Computed values

Formula; Symmetry; Theory; Remark; Result
GaHf3N2; No. 194; r2SCAN; -; "mean Bader basin volume (Ga) 21.6 Å³; mean Bader basin volume (Hf) 13.0 Å³; mean Bader basin volume (N) 11.9 Å³"
niobium triselenide (NbSe3); No. 63; r²SCAN+rVV10; -; "interband ε2 (3 eV) 10; interband ε2 (5 eV) 10"
Hf2TiNi4Si4; No. 71; r2SCAN; -; mean interband ε2 from 800 to 2500 nm 34
Sc2IrZn; No. 225; r2SCAN; -; "nearest neighbours (Sc–Ir) 2.82 Å; nearest neighbours (Sc–Zn) 2.82 Å"
BaAu5In; No. 166; r2SCAN; -; "states at the Fermi level per eV per atom of its element (Ba 5d) 0.27; states at the Fermi level per eV per atom of its element (Au 5d) 0.078; states at the Fermi level per eV per atom of its element (In 5s) 0.030; states at the Fermi level per eV per atom of its element (In 5p) 0.70"
NbPt6Ag; No. 123; r2SCAN; -; resistivity times mean free path along worst axis 13.5 ×10⁻¹⁶ Ω m²
Rb3MgCd2F9; P-3m1; r2SCAN; -; distance to the next valence band 0.00 eV
IrPdZn4; No. 12; r2SCAN; -; "elastic constant (C11) 252 GPa; elastic constant (C12) 103 GPa; elastic constant (C13) 125 GPa; elastic constant (C22) 232 GPa; elastic constant (C23) 123 GPa; elastic constant (C33) 208 GPa"
TiMnPtGa; F-43m; r2SCAN; -; density 10.4 g/cm³
Fr2Cu2TiTe4; C222; r²SCAN + SOC; -; "valence spin splitting 16 meV; valence spin splitting coefficient α 0.19 eV Å; conduction spin splitting 1 meV; conduction spin splitting coefficient α 0.09 eV Å"
LaCu2GaP; No. 107; r2SCAN; -; "states at the Fermi level per eV per atom of its element (La 5d) 0.48; states at the Fermi level per eV per atom of its element (La 4f) 0.066; states at the Fermi level per eV per atom of its element (Cu 3d) 0.082; states at the Fermi level per eV per atom of its element (Ga 4s) 0.015; states at the Fermi level per eV per atom of its element (Ga 4p) 0.40; states at the Fermi level per eV per atom of its element (P 3p) 0.099"
lead(II) selenite (PbSeO3); No. 14; r2SCAN; -; "mean Bader charge (Pb) 1.49 e; mean Bader charge (Se) 2.00 e; mean Bader charge (O) -1.16 e"
RbTb(SeO4)2; No. 147; r2SCAN; 4f levels left out; calculated band gap 4.88 eV
Ag2NiPdF6; No. 2; r²SCAN+U; -; "nearest neighbours (Ni–F) 1.95 Å; nearest neighbours (Pd–F) 1.96 Å; nearest neighbours (Ag–F) 2.33 Å"
FeGaSbO6; C2/c; r²SCAN+U; -; "electrons per atom (filled shells, Fe 3d) 5.6; band centre from the valence band top (filled shells, Fe 3d) -5.83 eV; electrons per atom (filled shells, Ga 4s) 0.5; band centre from the valence band top (filled shells, Ga 4s) -5.82 eV; electrons per atom (filled shells, Ga 4p) 0.7; band centre from the valence band top (filled shells, Ga 4p) -3.75 eV"
Ba4GaBi; No. 15; r2SCAN; -; "states at the Fermi level per eV per atom of its element (Ba 5d) 0.34; states at the Fermi level per eV per atom of its element (Ga 4s) 0.019; states at the Fermi level per eV per atom of its element (Ga 4p) 0.51; states at the Fermi level per eV per atom of its element (Bi 6s) 0.015; states at the Fermi level per eV per atom of its element (Bi 6p) 0.096"
Ca3Mn2O6; I4/mmm; r²SCAN+U; -; net magnetic moment 0.00 μB/atom
C6H24I2N4O2; No. 14; r²SCAN+rVV10; -; "nearest neighbours (H–O) 0.97 Å; nearest neighbours (H–N) 1.02 Å; nearest neighbours (C–H) 1.09 Å; nearest neighbours (H–I) 2.52 Å"
K4LiPu3O12; No. 229; r2SCAN; -; net magnetic moment 0.15 μB/atom
BaSi6N8; No. 44; r2SCAN; -; "elastic constant (C11) 299 GPa; elastic constant (C12) 95.8 GPa; elastic constant (C13) 86.6 GPa; elastic constant (C22) 347 GPa; elastic constant (C23) 71.1 GPa; elastic constant (C33) 392 GPa"
CeTcIrSi2; No. 119; r2SCAN; -; "sizes of spin moments (with spin-orbit coupling, Ce) 0.81 μB; net spin moment (with spin-orbit coupling) 1.05 μB per formula unit"
Ba2MgGa3Sn4; P-4m2; r2SCAN; -; "nearest neighbours (Ga–Sn) 2.72 Å; nearest neighbours (Mg–Sn) 2.90 Å; nearest neighbours (Ba–Sn) 3.71 Å"
La8Co3Ir2; No. 12; r2SCAN; -; volume 29.3 Å³/atom
RbBa2ReO6; No. 14; r2SCAN; -; "calculated least direct gap 2.65 eV; calculated band gap with spin-orbit coupling 2.42 eV"
LaNiZn; No. 12; r2SCAN; -; "interband ε2 (3 eV) 14; interband ε2 (5 eV) 5.4"
Y2Pd6Si; No. 225; r2SCAN; -; "colour CIELAB (L*) 76; colour CIELAB (a*) -1; colour CIELAB (b*) -1; colour CIELAB (C*) 2"
CaLaNi; No. 63; r2SCAN; metallic, and in good metals electrons carry most of the heat; "electronic thermal conductivity by Wiedemann Franz at 300 K 12 W/(m K); bulk over shear modulus 2.75; longitudinal sound speed 3.21 km/s; transverse sound speed 1.59 km/s; mean sound speed 1.79 km/s; Debye temperature 172 K; minimum lattice thermal conductivity 0.37 W/(m K)"
ScZrPd3; No. 12; r2SCAN; -; "mean Bader basin volume (Sc) 10.7 Å³; mean Bader basin volume (Zr) 13.8 Å³; mean Bader basin volume (Pd) 20.7 Å³"
C7H14N2O4; No. 2; r²SCAN+rVV10; -; "elastic constant (C44) 4.5 GPa; elastic constant (C55) 9.2 GPa; elastic constant (C66) 7.2 GPa; elastic constant (C14) 1.5 GPa; elastic constant (C15) 3.4 GPa; elastic constant (C16) 5.4 GPa"
Sr2La6Cu3TiO16; No. 65; r2SCAN; -; "Neel temperature 132 K; mean field temperature 420 K; Curie Weiss temperature -168 K; magnon bandwidth 543 meV; fastest magnon speed 73 km/s; slowest magnon speed 1.7 km/s"
Cs3Sr2PaS6; No. 12; r²SCAN+rVV10 shifted to the HSE06 gap; -; "refractive index at 589 nm (perpendicular to the ab plane) 2.13; refractive index at 589 nm (along b) 2.15; refractive index at 589 nm (along a) 2.15"
CsBiVCl6; No. 149; r²SCAN+U+rVV10; -; "mean Bader charge (Cs) 0.90 e; mean Bader charge (Bi) 1.76 e; mean Bader charge (V) 1.45 e; mean Bader charge (Cl) -0.69 e"